Calculated properties

According to DFT-r2SCAN, Ag2ZnAuF6 (P-1) has a m*_DOS (electrons) of 4.0 mₑ, a CB effective density of states at room temperature of 2e+20 cm^-3, a CB1–CB2 separation within the CBM spin channel of 0.68 eV, an effective mass of holes of 6.9 mₑ, a hole DOS effective mass of 8.1 mₑ and an effective density of states for holes at room temperature of 5.8e+20 cm^-3.

According to DFT-r2SCAN, Pr4O4Se3 (Amm2) has a m*_DOS (electrons) of 0.73 mₑ, a CB effective density of states at room temperature of 1.6e+19 cm^-3, an energy separation between the two lowest conduction bands of 1.32 eV, an effective mass of holes of 0.66 mₑ, a hole DOS effective mass of 1.4 mₑ and an effective density of states for holes at room temperature of 4.3e+19 cm^-3.

At the DFT-r2SCAN level, La3YTi4O14 (R-3m) shows a m*_DOS (electrons) of 1.8 mₑ, a CB effective density of states at room temperature of 6e+19 cm^-3, an energy separation between the two lowest conduction bands of 0.00 eV, an effective mass of holes of 1.4 mₑ, a hole DOS effective mass of 3.3 mₑ and an effective density of states for holes at room temperature of 1.5e+20 cm^-3.

At the DFT-r2SCAN level, Li3TlIn2O6 (C2/m) shows a m*_DOS (electrons) of 0.36 mₑ, a CB effective density of states at room temperature of 5.4e+18 cm^-3, an energy separation between the two lowest conduction bands of 3.75 eV, an effective mass of holes of 2.4 mₑ, a hole DOS effective mass of 9.1 mₑ and an effective density of states for holes at room temperature of 6.9e+20 cm^-3.

According to r2SCAN+rVV10, C14H11N3O2 (P-1) has a m*_DOS (electrons) of 11 mₑ, a CB effective density of states at room temperature of 9.4e+20 cm^-3, an energy separation between the two lowest conduction bands of 0.04 eV, an effective mass of holes of 15 mₑ, a hole DOS effective mass of 10 mₑ and an effective density of states for holes at room temperature of 8.1e+20 cm^-3.

According to r2SCAN+rVV10, SrCaMgSbP (Cmc2_1) has a m*_DOS (electrons) of 0.51 mₑ, a CB effective density of states at room temperature of 9.1e+18 cm^-3, an energy separation between the two lowest conduction bands of 0.81 eV, an effective mass of holes of 0.62 mₑ, a hole DOS effective mass of 0.96 mₑ and an effective density of states for holes at room temperature of 2.3e+19 cm^-3.

At the r2SCAN+U+rVV10 level, TlCaFeCl5 (C2/c) shows a m*_DOS (electrons) of 17 mₑ, a CB effective density of states at room temperature of 1.7e+21 cm^-3, a CB1–CB2 separation within the CBM spin channel of 0.30 eV, an effective mass of holes of 13 mₑ, a hole DOS effective mass of 8.6 mₑ and an effective density of states for holes at room temperature of 6.3e+20 cm^-3.

At the DFT-r2SCAN level, KUO3Br (Cmcm) shows a m*_DOS (electrons) of 20 mₑ, a CB effective density of states at room temperature of 2.3e+21 cm^-3, an energy separation between the two lowest conduction bands of 0.00 eV, an effective mass of holes of 3.2 mₑ, a hole DOS effective mass of 4.5 mₑ and an effective density of states for holes at room temperature of 2.4e+20 cm^-3.

At the r2SCAN+U level, Li3Mn3CrO8 (C2/m) shows a m*_DOS (electrons) of 5.4 mₑ, a CB effective density of states at room temperature of 3.2e+20 cm^-3, a CB1–CB2 separation within the CBM spin channel of 0.45 eV, an effective mass of holes of 6.8 mₑ, a hole DOS effective mass of 13 mₑ and an effective density of states for holes at room temperature of 1.2e+21 cm^-3.

At the DFT-r2SCAN level, Zn2InVO6 (C2/c) shows a m*_DOS (electrons) of 2.2 mₑ, a CB effective density of states at room temperature of 8.3e+19 cm^-3, an energy separation between the two lowest conduction bands of 0.01 eV, an effective mass of holes of 3.8 mₑ, a hole DOS effective mass of 6.6 mₑ and an effective density of states for holes at room temperature of 4.3e+20 cm^-3.

According to DFT-r2SCAN, GaSnO(BO3) (Pnma) has a m*_DOS (electrons) of 5.6 mₑ, a CB effective density of states at room temperature of 3.3e+20 cm^-3, an energy separation between the two lowest conduction bands of 0.00 eV, an effective mass of holes of 1.8 mₑ, a hole DOS effective mass of 2.1 mₑ and an effective density of states for holes at room temperature of 7.6e+19 cm^-3.

According to r2SCAN+U+rVV10, TlPuVCl6 (P-31c) has a m*_DOS (electrons) of 21 mₑ, a CB effective density of states at room temperature of 2.4e+21 cm^-3, a CB1–CB2 separation within the CBM spin channel of 0.00 eV, a hole DOS effective mass of 22 mₑ, an effective density of states for holes at room temperature of 2.6e+21 cm^-3 and an E(VB) − E(VB−1) in the spin channel of the valence-band maximum of 0.00 eV.

At the DFT-r2SCAN level, RbAg(NO3)2 (P2_1/c) shows a m*_DOS (electrons) of 2.5 mₑ, a CB effective density of states at room temperature of 1e+20 cm^-3, an energy separation between the two lowest conduction bands of 0.00 eV, an effective mass of holes of 11 mₑ, a hole DOS effective mass of 11 mₑ and an effective density of states for holes at room temperature of 8.9e+20 cm^-3.

According to DFT-r2SCAN, Sr2Ac3PaN6 (C2/m) has a m*_DOS (electrons) of 1.5 mₑ, a CB effective density of states at room temperature of 4.5e+19 cm^-3, an energy separation between the two lowest conduction bands of 0.58 eV, an effective mass of holes of 1.2 mₑ, a hole DOS effective mass of 3.4 mₑ and an effective density of states for holes at room temperature of 1.6e+20 cm^-3.

At the r2SCAN+U level, Y2ZnMnO6 (P2_1/c) shows a m*_DOS (electrons) of 2.1 mₑ, a CB effective density of states at room temperature of 7.6e+19 cm^-3, a CB1–CB2 separation within the CBM spin channel of 0.00 eV, an energy distance to the bottom of the conduction band of opposite spin of 0.95 eV, an effective mass of holes of 5.9 mₑ and a hole DOS effective mass of 6.3 mₑ.

At the r2SCAN+rVV10 level, CsBi2Br7 (P-1) shows a m*_DOS (electrons) of 3.8 mₑ, a CB effective density of states at room temperature of 1.9e+20 cm^-3, an energy separation between the two lowest conduction bands of 0.00 eV, an effective mass of holes of 5.5 mₑ, a hole DOS effective mass of 5.4 mₑ and an effective density of states for holes at room temperature of 3.1e+20 cm^-3.